InGa₂P₂Sb [Imm2] | HSEsol | calculated band gap: 0.7 eV
BeGeSb2 [I-42d], (110) surface, 8.2 Å film | r²SCAN | CBM depth below vacuum: 4.7 eV
WPt3 [Pmmn] | r²SCAN | a-axis lattice constant: 4.575 Å | unit-cell edge length b: 5.488 Å | c lattice constant: 4.850 Å | calculated density: 20.98 g/cc | mean distance to the closest neighbouring atom: 2.718 Å | minimum interatomic distance: 2.715 Å
BaRuPtO₆(112̄0) slab [P312], 10.5 Å film | r²SCAN+rVV10 (remark: doubtful: it includes the strain energy of another functional's geometry) | surface energy per unit area: 1.0 J/m²
Zr₂TiS₃Se₃, Ta-on-Zr substitution (next to 3 S and 3 Se) in a sheet, 1 in 6 | HISS | net spin magnetic moment per cell: 1 μB
beta-molybdenum disilicide [P6₂22], vanadium-on-Mo substitution, 1 in 9 | HSE06 | calculated maximum gap around the Fermi energy: 0.371 eV | calculated electronic gap between occupied and empty levels: 0.000 eV
CaYCuTe₃(010) slab [P2₁/m], 6.3 Å film | HSE12s | calculated band gap: 0.9 eV
YTlSeTe [R3m], Sn-on-Y substitution, 1 in 7 | r²SCAN | a-axis lattice constant: 4.293 Å | c lattice constant: 24.20 Å | average distance from the impurity site to the 6 nearest atoms: 2.972 Å | ΔV_atom/V_atom: -0.420 %
Heusler NbNi₂Ga(110) slab, 4.2 Å film | MS1 (remark: doubtful: it includes the strain energy of another functional's geometry) | surface energy per unit area: 2.0 J/m²
CaLa₂ZrO₆(010) slab [P2₁/c], 12.0 Å film | HSE06 | mean distance to the closest neighbouring atom: 2.152 Å | height difference between the highest and lowest nuclei in the film: 10.72 Å | minimum interatomic distance: 1.944 Å
Nb5C2 [C2/c], (001) surface, 13.6 Å film | HSE06 | DOS within ~0.2 eV of EF: 0.374 states/eV per atom
La₄N₂O₃(010) slab [C2/m], 7.3 Å film | r²SCAN+rVV10 | CBM depth below vacuum: 1.5 eV